With DFT-r2SCAN, we obtain for an O vacancy with added H near the interface of Si4O5N2 on Si(001) (0.6 Å into the Si from interface 2) (remark: one site in one model; a nearby site is lower; a lower state of another sort isn't counted; not checked against measurements) a H binding energy for a Fermi level at the top of the Si valence band, measured from interstitial H lying 5.5 Å into the Si (positive means bound) of 0.79 eV, a binding energy with respect to the hydrogen interstitial 5.5 Å deep in the silicon (positive when bound) for a Fermi level in the middle of the silicon band gap of 0.87 eV and a binding energy relative to interstitial H at a depth of 5.5 Å in the Si (positive if bound) with the Fermi level at the Si conduction band minimum of 0.93 eV.